Simulation summary

Mg3Al2O6 (R3m), -1.6% biaxial strain in the (0001) plane / PBE+D3 / electron band mass 0.37 m_e
ZnSn3O4 (I4mm), +2% uniaxial strain along [001] / PBE+U+D3(BJ)-ATM / electron band mass 0.37 m_e
Bi3AsSe6, sheet, +2.4% uniaxial strain along a shortest lattice vector / DFT-r2SCAN / electron band mass 0.14 m_e
KSrCO₃F (P6̄m2) / DFT-PBEsol / electron band mass 0.59 m_e
InGaO₃ (R32) / DFT (LDA) / electron band mass 0.15 m_e
Rb₂MgZnF₆ (P4/mmm) / DFT-PBEsol / electron band mass 0.52 m_e
SnSi₆C₇ (R3m), biaxial ε_∥ = +2%, (0001) plane / DFT-PBEsol / electron band mass 0.39 m_e
Ag5Cl3I2 (Immm) / GFN1-xTB (tight binding) / electron band mass 0.53 m_e
InGaAl₂O₆ (R3) / DFT-PBE / electron band mass 0.28 m_e
SnSi₅Ge₆ (Pmm2), -1.5% uniaxial strain parallel to [010] / DFT-PBEsol (remark: doubtful: the gap is so narrow that the bands may be inverted) / electron band mass 0.27 m_e
SrCaTi₂O₆ (Cmmm), fixed SrCaZr₂O₆ cell / DFT-r2SCAN / electron band mass 0.71 m_e
KO₃Br (R3m), [0001]–[112̄0] shear strain: +4.5% / DFT-r2SCAN / electron band mass 0.73 m_e
Ge5Si (Imm2), +1.5% biaxial strain in the (001) plane / mBJ (remark: doubtful) / electron band mass 0.15 m_e
cuprous oxide (Pn3̄m) / DFT-PBEsol / electron band mass 0.96 m_e [experiment: electron mass = 0.99 m_e (cuprite, polaron mass, uncorrected)]
cubic double perovskite strontium zinc tungstate / DFT-PBEsol / electron band mass 1.60 m_e
BaSrZr₂O₆ (Pmm2), -3% strain along [100], no Poisson relaxation / DFT-PBEsol / electron band mass 0.61 m_e
YSc₂InN₄ (P4mm) / revPBE / electron band mass 0.29 m_e
Al₂PAs (R3m) / DFT-PBE / electron band mass 0.32 m_e
tantalum pentoxide (Cm), [001]–[010] shear strain: +1.5% / DFT (LDA) / electron band mass 2.50 m_e
In3AlGa2N6 (P31m), +3% uniaxial strain along [0001], other dimensions held / DFT-PBE / electron band mass 0.08 m_e
Cu₃In₂AlO₆ (C2/m), biaxial ε_∥ = +3%, (001) plane / DFT-PBEsol / electron band mass 0.48 m_e
PbFe₂TiO₆ (R3) / DFT-PBE (remark: doubtful) / electron band mass 4.36 m_e
Li₂AgCl₃ (Immm), under biaxial strain of +2.4% in the (100) plane, other dimensions fixed / PW91 / electron band mass 0.44 m_e
Ba₂SrTi₃O₉ (Cmmm), +1.6% strain along [100], no Poisson relaxation / DFT-PBEsol (remark: doubtful: the result may have an error that comes from the set-up or the analysis) / electron band mass 0.57 m_e
Ge3Si3N8 (Cc), +2% biaxial strain in the (100) plane / optB86b-vdW / electron band mass 0.36 m_e
AlC₂N (P222₁) / rSCAN / electron band mass 0.60 m_e
brannerite-type thorium titanate, +3% strain along [001], no Poisson relaxation / DFT-PBEsol (remark: doubtful) / electron band mass 1.73 m_e
Hf₃S₄Se₂, 2D sheet, both in-plane lattice constants changed by -1.5% / DFT-PBEsol (remark: doubtful) / electron band mass 0.36 m_e
GeSi₂N₄ (Pm), biaxial ε_∥ = +1%, (001) plane / GFN1-xTB (tight binding) (remark: doubtful) / electron band mass 0.86 m_e
Ga₃AlO₆ (Cm) / DFT-PBE / electron band mass 0.28 m_e
RbAu3O2 (P-3m1) / PBE+D3 / electron band mass 1.38 m_e
Bi2Te3 (R-3m), -1.5% biaxial strain in the (0001) plane / optB86b-vdW / electron band mass 0.09 m_e [experiment: unstrained Bi2Te3 (tetradymite, R-3m): electron mass = 0.58 m_e (density-of-states)]